{"formula": "[Zn(C7H6N2)(H2O)5]²⁺ dissolved in water", "case": "octahedral, singlet, ligand bound by 1 ring N, protonated at ring N; ligand, in any protonation state: benzimidazole", "xc": "ωB97M-V/SMD//B3LYP-D4 with no outer waters", "Wiberg bond order between zinc and the coordinated ring nitrogen": 0.18, "lowest Zn–O(H2O) WBI": 0.10, "highest Wiberg bond index (WBI) between Zn and a coordinated water molecule": 0.11}
{"formula": "orthorhombic antipolar Hf0.5Zr0.5O2 (space group No. 61, Pbca) containing gallium on 6.25% and tantalum on 6.25% of its cation sites", "case": "stress-free, one quasi-random Hf14Zr14Ga2Ta2O64 cell", "xc": "r2SCAN", "remark": "not checked against measurements", "minimum pseudocubic lattice parameter [Å]": 5.000, "intermediate pseudo-cubic cell parameter [Å]": 5.060, "longest pseudocubic lattice constant [Å]": 5.223}
{"formula": "Cl-adsorbed Pd(110) (θ = 1.2 Cl/nm², initially adsorbate-free surface)", "case": "0.86 nm² cell", "xc": "r²SCAN+rVV10", "remark": "its electronic state is in doubt; r2SCAN+rVV10's magnetism here may be an artefact", "nbb,broken per simulation cell": 0.0}
{"formula": "CHCHCHCHCHCH* on Rh(111)", "xc": "rev-vdW-DF2", "remark": "this method missed its lab check", "formation energy referenced to gas-phase CH4 and H2 [eV]": 4.81}
{"formula": "Sn + I system (two neutral atoms in free space)", "case": "lowest electronic state found, relative to the separate atoms", "xc": "scalar-relativistic Hartree-Fock", "remark": "not checked against measurements", "interaction energy at a separation of 1.4 Å [eV]": 62.02, "interaction energy at a separation of 1.5 Å [eV]": 42.67, "interaction energy at a separation of 1.6 Å [eV]": 29.25, "interaction energy at a separation of 1.8 Å [eV]": 13.03, "interaction energy at a separation of 2 Å [eV]": 4.822, "interaction energy at a separation of 2.2 Å [eV]": 0.793}
{"formula": "SiHBr2_ad → SiBr2_ad + H_ad on TiSi2(021) (C49 phase, Si termination, axes b > c > a)", "xc": "optB88-vdW//rev-vdW-DF2", "remark": "not checked against measurements", "ΔrE for separately adsorbed species [eV]": -0.20}
{"formula": "bare (110) face of tungsten", "case": "reaction [C4H12NSi]* + Ta(NMe2)5 → NMe2* + [C4H12NSi]Ta(NMe2)4* (Ta(NMe2)5 = pentakis(dimethylamido)tantalum) at a full inhibitor layer of bis(dimethylamino)dimethylsilane (bound by SiMe2(NMe2)2 → SiC4H12N* + C2H6N*; 1.3 per nm²), 1.48 nm² cell, gas at 10 Pa", "xc": "transition-state theory on optB88-vdW//r²SCAN+rVV10", "remark": "not checked against measurements; from a constrained structure, not a true saddle; the final products' energy is unknown; with estimated vibrations", "log10 of the net turnover frequency in s⁻¹ at 150 °C, neglecting competing reactions": -49.2, "log10 of the net turnover frequency in s⁻¹ at 250 °C, neglecting competing reactions": -41.0, "log10 of the net turnover frequency in s⁻¹ at 350 °C, neglecting competing reactions": -35.4}
{"formula": "single Pb adatom on a free-standing pristine 1H-NbS2 monolayer", "case": "at the transition state for passing through", "xc": "rev-vdW-DF2", "sheet deformation energy [eV]": 5.70}
{"formula": "the gas-phase dissociative electron attachment e⁻ + Pt(CO)2(OH2) → Pt(CO)(OH2)⁻ + CO", "xc": "CCSD(T)//ωB97X-D3(BJ)", "remark": "not checked against measurements", "thermochemical threshold at 0 K [eV]": 0.21}
{"formula": "reaction MoH2Cp2* → MoH2(Cp)* + (Cp)* on Mo(110) precovered with 11.4 O per nm²", "case": "1.75 nm² cell", "xc": "RPBE//rev-vdW-DF2", "remark": "the layer has a lower arrangement that the search missed; the barrier may be far too high, as the path may not begin at the reactant's lowest pose; the reactant is unbound in this method, so this means little", "Ea from the adsorbed reactant [eV]": 2.12}
{"formula": "an isolated pair of neutral Y and Tc atoms", "case": "lowest electronic state found, relative to the separate atoms", "xc": "scalar-relativistic CCSD(T)", "remark": "not checked against measurements", "interaction energy at a separation of 0.4 Å [eV]": 4890.7, "interaction energy at a separation of 0.45 Å [eV]": 3444.8, "interaction energy at a separation of 0.5 Å [eV]": 2465.5, "interaction energy at a separation of 0.7 Å [eV]": 823.3, "interaction energy at a separation of 0.8 Å [eV]": 505.5, "interaction energy at a separation of 0.9 Å [eV]": 307.5}
{"formula": "bare TiN(100)", "case": "reaction MoOCl4 → MoOCl3* + Cl* at a full inhibitor layer of acetylacetone (enol) (bound by Hacac → C5H7O2* + ½ H2; 3.4 per nm²), 1.78 nm² cell", "xc": "r²SCAN+rVV10", "remark": "not checked against measurements; a product has no bond to the surface, and might desorb; its electronic state is in doubt", "energy change of reaction from isolated reactants to adsorbed products [eV]": -2.29}